DFT results

Ca2LaGa4 (Immm) by r2SCAN => V/N 25.4 Å³/atom
Cu<sub>2</sub>CdSnTe<sub>2</sub>Se<sub>2</sub> (C2, No. 5), (100) surface plane by r2SCAN+rVV10 (remark: may be polar) => surface energy per unit area 0.75 J m⁻²
Hf<sub>2</sub>Ge (I4/mcm, No. 140) by the Boltzmann equation for a metal (on r2SCAN's electron-phonon coupling, with PBEsol's spin-orbit correction) => r2SCAN electron mean free path at 300 K, including any spin-orbit correction 9.4 nm, resistivity due to phonon scattering at 300 K, calculated with the r2SCAN functional and any correction for spin-orbit interaction 24.46 uOhm cm, line resistivity at 8 nm linewidth and 300 K (square cross-section, r2SCAN with any spin-orbit coupling correction) 21.3 uOhm cm, Drude relaxation time at 300 K (r2SCAN, with any spin-orbit correction) 14.3 fs, maximum-to-minimum directional resistivity ratio 2.54, minimum eigenvalue of the electron-phonon resistivity tensor ρ<sub>e</sub>-ph at 300 K 14.58 uOhm cm
Y<sub>3</sub>ThBi<sub>4</sub> (Cmmm, No. 65) by r2SCAN => magnetic moment 0.00 μ_B/atom
Rb2GeS3 (C2/m), temperature: 600, bands: hse06, carriers: holes, doping: 19 by phonons at Γ and the response to a field (r2SCAN) => zero-frequency dielectric constant ε(0) given to AMSET 7.3, effective polar phonon energy 18 meV
SrCo<sub>2</sub>As<sub>2</sub> (I4/mmm, No. 139) by r2SCAN, for the best-conducting or the mean polarisation (remark: above a zero of ε1 at 0.91 eV that is too damped to count) => energy of the lowest-lying plasmon mode for the most conducting or the mean polarization 15.54 eV
Sr<sub>3</sub>Lu<sub>4</sub>O<sub>9</sub> (R3, No. 146), (2-1-19) surface plane by r2SCAN (remark: perhaps lowered by a distortion) => surface energy per unit area 1.28 J m⁻²
ZnAl2Te4 (I-4) by ensemble Monte Carlo (on r2SCAN's valleys corrected by HSE06) => percentage fall in electron velocity from its maximum on doubling the field 12 %, maximum of the electron velocity–field curve 0.69 10⁷ cm/s, field required for 90% of maximum electron velocity 67 kV/cm, μ<sub>e</sub> along the field (Monte Carlo) 150 cm² V⁻¹ s⁻¹, ensemble-averaged electron energy at a field strength of 100 kV/cm 0.174 eV, electron ⟨v⟩ over the first 50 nm travelled at F = 100 kV/cm 0.73 10⁷ cm/s
Ca3MgTe4 (Cmmm) by DD-r2SCANH with spin-orbit coupling => computed energy band gap 2.52 eV
ilmenite NaBiO3 (R-3) by r2SCAN+rVV10 => modulus of rigidity (G) 33 GPa, tensile modulus 87 GPa
Rb<sub>3</sub>Au<sub>4</sub> (Cmcm, No. 63), wavelength: 1770, thickness: 10 by PBEsol => minimum plasma frequency over polarization directions 2.04 eV, ω<sub>p</sub>,mid/ω<sub>p</sub>,max (principal values) 0.62, reflectivity at 1770 nm 67 %, −ε<sub>1</sub>/ε<sub>2</sub> at 1770 nm 0.47, CIELAB L* 70, a* (+ red, − green) 0.00
SmNiSb<sub>2</sub> (P4/nmm, No. 129) by r2SCAN, with independent particles => 365 nm k value of the film 2.22, n (film, λ = 365 nm) 2.22
LaNbO<sub>3</sub>(TeO<sub>3</sub>) (P-1, No. 2) by HSE06 => computed energy band gap 4.93 eV
TiTa5C3 (C2/m) by r2SCAN => computed energy band gap 0.00 eV
Ti<sub>5</sub>VC<sub>3</sub> (C2/m, No. 12) by r2SCAN => width of the spectral range with hyperbolic behavior 0.00 eV, C* 1, CIELAB L* 74, a* (+ red, − green) -1, b* color value (+ yellow, − blue) 0.0, minimum plasma frequency over polarization directions 2.81 eV
SrAuAs (P6<sub>3</sub>/mmc, No. 194) by r2SCAN => magnetic moment 0.00 μ_B/atom